{"formula": "Si: the Si(001) surface with 6 F added, structure ca0619", "xc": "r2SCAN", "E_rel (start = 0) [eV]": -0.28}